Computed values

tetragonal Ni6SnGe (nickel tin germanide) [#123] was studied in r2SCAN, where its log-log slope of magnetic moment versus volume equals 4.04 and its bulk modulus under hydrostatic loading equals 199 GPa.
monoclinic CNTSe (Cu2NiSnSe4) [#5] was studied in r2SCAN, where its log-log slope of magnetic moment versus volume equals 0.71 and its bulk modulus under hydrostatic loading equals 63.4 GPa.
orthorhombic Mn2FeSn3 intermetallic [#65] was studied in r2SCAN, where its log-log slope of magnetic moment versus volume equals 1.22 and its bulk modulus under hydrostatic loading equals 49.2 GPa.
Within r2SCAN, ScHf3Mn8 [Cm] is found to have a log-log slope of magnetic moment versus volume of 1.46 and a bulk modulus under hydrostatic loading of 77.8 GPa.
Within r2SCAN, monoclinic FeCo5 intermetallic [#12] is found to have a log-log slope of magnetic moment versus volume of 0.48 and a bulk modulus under hydrostatic loading of 202 GPa.
rhombohedral Y2V2Co15 intermetallic [#166] was studied in r2SCAN, where its log-log slope of magnetic moment versus volume equals 0.76 and its bulk modulus under hydrostatic loading equals 162 GPa.
Within r2SCAN, rhombohedral Sc2ZrNi9 intermetallic [#166] is found to have a log-log slope of magnetic moment versus volume of 3.19 and a bulk modulus under hydrostatic loading of 177 GPa.
Co3AuN [Pm-3m] was studied in r2SCAN, where its log-log slope of magnetic moment versus volume equals 0.49 and its bulk modulus under hydrostatic loading equals 215 GPa.